Simulation summary

formula	space group	case	method	remark	result
4H-SiC	-	complex of a C antisite on the Si site and a Si antisite on the C site (CSi–SiC), 4H polytype, charge +1, spin 1/2, on the hexagonal site of C and the quasi-cubic site of Si, about Cs symmetry, nucleus: C with 3 C at 1.64 to 1.65 Å and 1 Si at 1.84 Å, part of the defect, 1.84 Å from the atom with the most spin	PBEsol on HSE06 geometries	-	isotropic HFCC for ¹³C -4.06 MHz; b(¹³C) (where A∥ = a + 2b) 0.75 MHz; ∫(ρ↑ − ρ↓) dV over the atom's Voronoi cell 0.003 electrons
cubic diamond (C)	-	Ti on a lattice site (TiC), charge +1, spin 1/2, about C1 symmetry, nucleus: C with 3 C at 1.46 to 1.53 Å and 1 Ti at 1.81 Å, 1.81 Å from the atom with the most spin, the higher in isotropic coupling's size of 2 such	r2SCAN on HSE06 geometries	in a test radical the isotropic part was over 25% off the all-electron value	isotropic HFCC for ¹³C 18.6 MHz; b(¹³C) (where A∥ = a + 2b) 16.3 MHz
monoclinic ZrO₂	P2₁/c	complex of a C-for-O substitution and a Si-for-Zr substitution (CO–SiZr), charge +3, spin 1/2, on the O site with 3 Zr at a mean 2.09 Å, about C1 symmetry, nucleus: C with 2 O at 1.33 to 1.37 Å, 1 Si at 1.85 Å and 1 Zr at 2.73 Å, part of the defect and with the most spin	r2SCAN on HSE06 geometries	in a test radical the isotropic part was over 25% off the all-electron value	isotropic HFCC for ¹³C 149 MHz; b(¹³C) (where A∥ = a + 2b) 54.9 MHz
monoclinic Ga₂O₃	-	complex of a C-for-O substitution and a Li interstitial (C(O)–Liᵢ), charge 0, spin 1/2, on the O site with 4 Ga at a mean 2.01 Å, about C1 symmetry, nucleus: C with 4 Ga at 1.92 to 2.23 Å and 1 Li at 2.17 Å, part of the defect and with the most spin	hybrid DFT (HSE06)	this charge is never the stable one	isotropic HFCC for ¹³C 44.5 MHz; b(¹³C) (where A∥ = a + 2b) 59.2 MHz; ∫(ρ↑ − ρ↓) dV over the atom's Voronoi cell 0.679 electrons; integrated s spin density inside the atomic PAW sphere 0.018 electrons; PAW-sphere p spin population of the atom 0.332 electrons
orthorhombic Si₂N₂O	Cmc2₁	complex of a C-for-N substitution and a N antisite on the O site (CN–NO), charge +1, spin 1/2, about C1 symmetry, nucleus: C with 1 N at 1.48 Å and 3 Si at 1.83 to 2.02 Å, part of the defect, 1.48 Å from the atom with the most spin	hybrid DFT (HSE06)	-	isotropic HFCC for ¹³C 6.18 MHz; b(¹³C) (where A∥ = a + 2b) 28.2 MHz; ∫(ρ↑ − ρ↓) dV over the atom's Voronoi cell 0.277 electrons; integrated s spin density inside the atomic PAW sphere 0.006 electrons; PAW-sphere p spin population of the atom 0.139 electrons
monoclinic HfO₂	-	complex of a C-for-O substitution and a La-for-Hf substitution (CO–LaHf), charge +2, spin 1/2, on the O site with 3 Hf at a mean 2.08 Å, about C1 symmetry, nucleus: C with 2 O at 1.40 to 1.42 Å and 2 Hf at 2.37 to 2.47 Å, part of the defect and with the most spin	hybrid DFT (HSE06)	-	isotropic HFCC for ¹³C 104 MHz; b(¹³C) (where A∥ = a + 2b) 67.6 MHz; ∫(ρ↑ − ρ↓) dV over the atom's Voronoi cell 0.625 electrons; integrated s spin density inside the atomic PAW sphere 0.026 electrons; PAW-sphere p spin population of the atom 0.339 electrons
diamond cubic Si	-	complex of C on a lattice site and Te on a lattice site (CSi–TeSi), charge +1, spin 1/2, about C3v symmetry, nucleus: C with 3 Si at 1.92 Å, part of the defect and with the most spin	DD-PBE0 on HSE06 geometries	sensitive to the k-mesh; rough, as it's sensitive to the k-mesh	isotropic HFCC for ¹³C 63.4 MHz; b(¹³C) (where A∥ = a + 2b) 46.7 MHz